Computed values

ordered HfTe0.25Se0.75 (C2) was studied in N12-SX (remark: doubtful: it includes the strain energy of another functional's geometry), where its formation energy referenced to the I41md phases of HfSe and HfTe equals 47.68 meV/atom.